Computed values

a-InGaO (In:Ga = 1:2), O atom (bonded to 2 In and 2 Ga; 3.42 Å from the defect) at an O vacancy holding one H (charge -1; as H on metal; the missing O was bonded to 4 In; nearest metals In at 2.0 Å, In at 2.1 Å, In at 2.2 Å, In at 2.8 Å and Ga at 3.3 Å) by HSE06 on r²SCAN geometries (remark: such values missed their lab check; a learned potential made the glass; metals trap two of the electrons, and in HSE06 such forms are almost never as stable as charge +1) -> ¹⁷O QCC (C_Q) 3.32 MHz
diamond cubic Si, Sn–vacancy pair, charge 0, spin 1, about D3d symmetry, nucleus: Si with 4 Si at 2.35 to 2.36 Å, 3.89 Å from the atom with the most spin, mean of 12 alike by HSE06 (remark: the ground state is unsure) -> Voronoi atomic spin population ρ 0.019 electrons, s-projected spin magnetization within the atom's PAW sphere 0.001 electrons, site-projected net spin of p character (PAW sphere) 0.008 electrons, d-projected spin magnetization within the atom's PAW sphere 0.001 electrons
wurtzite GaN with 8.33% Sc on the cation sublattice, uniform switching path through layered-hexagonal, (0001) film, ε_biax = -1%, one quasirandom Ga44Sc4N48 cell by r2SCAN (remark: not checked against measurements) -> polarisation switching barrier 557.5 meV per formula unit, end-point energy difference of the switching path (final minus initial) at fixed dopant arrangement 0.0 meV per formula unit
the aqueous reaction HF + SiH2(OH)(SiH3) → SiH2F(OH) + SiH4, undissociated molecules at 1 mol/L in pure water, no explicit solvent by DLPNO-CCSD(T)/CBS//B3LYP-D4 plus ωB97M-V/SMD solvation (remark: checked against only a few measurements; the continuum hydrates HF too weakly) -> ΔG at 25 °C -148.4 kJ mol⁻¹
surface step CCHC(C)O* + O* → CCC(C)O* + OH* on the (321) face of molybdenum by optB88-vdW//rev-vdW-DF2 (remark: not checked against measurements) -> Δ_rE for separately adsorbed species 0.84 eV
polar orthorhombic (Pca21) HfO2 with Al on 12.5% of the cation sites and compensating vacancies on 3.12% of the O sites, with the dopants filling adjacent cation planes in turn, normal to the polar phase's a axis, stress-free, Hf28Al4O62 cell, single domain, axis 1 the long one and 3 along the polarization as counted from fluorite by r2SCAN (remark: not checked against measurements; the polar phase is strongly distorted) -> second-order elastic constant C11 234 GPa, second-order elastic constant C22 365 GPa, second-order elastic constant C33 359 GPa, second-order elastic constant C23 117 GPa, second-order elastic constant C13 54 GPa, second-order elastic constant C12 97 GPa
β-Si3N4, Pb dopant on a Si site, charge 0, atom: N with 2 Si at 1.69 Å and 1 Pb at 2.04 Å, 2.0 Å from the defect by PBEsol ΔSCF on r²SCAN geometries (remark: such values missed their lab check) -> N 1s BE shift referenced to the same crystallographic site in the pristine host -0.43 eV, N 1s binding energy minus its site-averaged value in the defect-free lattice -0.34 eV
LaZn2 (Imma), relaxed using the r2SCAN functional, a the shortest axis and b the longest by HSE06 -> ballistic conductance per unit area across the (111) plane 0.516 ×10¹⁵ S/m²
elementary step CH3CH2C(O)CHCCHCH* + * → CH3CH2C(O)CHCCHC* + H* on Ir(211) by r²SCAN+rVV10//rev-vdW-DF2 (remark: not checked against measurements) -> Δ_rE for separately adsorbed species -0.41 eV
WO3 (P21/c), F in an interstitial position by HSE06 (remark: the guest may have taken a host atom's site) -> nearest-neighbour F–W distance, charge state +3 2.07 Å
wurtzite Ga0.75Sc0.25N with 2.08% Gd on the cation sublattice, zero stress, one Ga35Sc12GdN48 special quasirandom structure (SQS) by HSE06 (remark: this method missed its lab check; 4f levels left out) -> calculated bandgap (counting any defect levels) 3.58 eV
InGaZnO4 quenched into the amorphous state at 3 K ps⁻¹, In atom (bonded to 5 O; 3.51 Å from the defect) at interstitial H (charge -1; as H on metal; nearest metals Zn at 1.6 Å, Zn at 1.7 Å, Ga at 2.7 Å, In at 2.9 Å and In at 3.3 Å) by r2SCAN (remark: not checked against measurements; a learned potential made the glass; usually not the lowest form at this charge; without the cell's charged background, about 0.2 eV higher per unit of positive charge; with the core hole its sign may differ) -> In 1s BE shift (initial state only) vs. mean In BE of the defect-free film -0.31 eV, initial-state In 1s core-level shift (CLS) from the same atom's binding energy in the pristine structure -0.07 eV
amorphous phase of In-Ga-Zn-O with 2:1:1 cation stoichiometry, O atom (bonded to 1 In and 3 Ga; 3.71 Å from the defect) at interstitial H (charge +1; as a hydroxyl; nearest metals Ga at 2.3 Å, In at 2.4 Å, Ga at 2.5 Å, Ga at 2.8 Å and In at 3.0 Å) by r2SCAN (remark: such values missed their lab check; a learned potential made the glass) -> ¹⁷O QCC (C_Q) 2.28 MHz, EFG asymmetry parameter η 0.74
CH3CH(CH3)NH2 on Al-terminated θ-CuAl2(001) by detailed balance with unit sticking on rev-vdW-DF2 (remark: this method missed its lab check on binding energies) -> desorption rate constant at 200 °C, log10(k/s⁻¹) 5.4, desorption rate constant at 300 °C, log10(k/s⁻¹) 7.3, desorption rate constant at 400 °C, log10(k/s⁻¹) 8.7
cyclo[CH(SiH3)CHCHCHCH](ads) → cyclo[CH(SiH2)CHCHCHCH](ads) + H(ads) on the Ni-terminated (100) surface of δ-Ni2Si, indexed with b < a < c by harmonic transition-state theory on optB88-vdW//rev-vdW-DF2 (remark: the same calculation in rev-vdW-DF2 missed its lab check on barriers; it probably has a faster way to split) -> 200 °C forward rate constant, log10(k/s⁻¹) 13.0, 300 °C forward rate constant, log10(k/s⁻¹) 13.0, 400 °C forward rate constant, log10(k/s⁻¹) 13.0, log10 of the reverse rate constant in s⁻¹ at 300 °C, per site at unit coverages 12.5, log10 of the reactive uptake coefficient per gas-surface collision at T = 300 °C 0.0
GeSi3 (P-4m2), Na dopant on a Ge site, ordered alloy by r2SCAN (remark: may be far off, from a poor partition) -> sodium Bader net charge at a total defect charge of +1 0.79 e, sodium Bader net charge at a total defect charge of 0 0.80 e
the reaction CHC(O)CHCO* → CC(O)CHCO* + H* on Ru(10-11) by rev-vdW-DF2 -> C-H separation at the saddle point for the dissociating bond 1.55 Å, magnitude of the TS imaginary frequency with the slab atoms held fixed 834 1/cm, net Bader charge of the adsorbate at the transition state -1.58 e, zero-point vibrational energy correction to the forward reaction barrier -0.14 eV
neutral loss of NH2 on electron ionization of gaseous SiF(NH2) (products: SiF⁺ + NH2 + 2 e⁻) by CCSD(T)//ωB97X-D3(BJ) (remark: not checked against measurements) -> thermochemical threshold E_th(0 K) 11.98 eV
a-InGaO (In:Ga = 2:1), O atom (bonded to 2 In and 1 Ga; 3.19 Å from the defect) at an O vacancy holding one H (charge -1; as H on metal; the missing O was bonded to 2 In and 1 Ga; nearest metals In at 1.4 Å, In at 1.9 Å, Ga at 2.2 Å, In at 3.4 Å and In at 3.4 Å) by r2SCAN (remark: such values missed their lab check; a learned potential made the glass; metals trap two of the electrons, and in HSE06 such forms are almost never as stable as charge +1) -> ¹⁷O QCC (C_Q) 3.90 MHz, EFG asymmetry parameter η 0.22
F⁻ + OsF⁺ ion-pair channel of gas-phase OsF2 under electron impact by PBE0-D3(BJ)//ωB97X-D3(BJ) (remark: not checked against measurements) -> thermochemical threshold E_th(0 K) 10.81 eV
aqueous [Au(NH3)(OH)(H2O)2]²⁺, square planar, singlet by B3LYP-D4/C-PCM with no outer waters -> d(O–H) of the most positively charged hydrogen 0.978 Å, E_ZPE 274.9 kJ mol⁻¹, Au coordination number 4
alpha-Al2O3 (R-3c), Ar in an interstitial position by r²SCAN with HSE06 band edges (remark: the carriers may be the host's own; a lower state may be missing; a charge may not be stable; a further charge may be stable) -> q_min (lowest stable charge state) -2 e
gas-phase ion-pair formation e⁻ + LaCl3(NHMe2) → LaCl2(NHMe2)⁺ + Cl⁻ + e⁻ by PBE0-D3(BJ)//ωB97X-D3(BJ) (remark: not checked against measurements) -> thermochemical threshold E_th(0 K) 7.07 eV
the reaction SiH2Br2* → SiH2Br* + Br* on Si-terminated Mo3Si(110) by optB88-vdW//rev-vdW-DF2 (remark: not checked against measurements) -> Δ_rE for separately adsorbed species -0.17 eV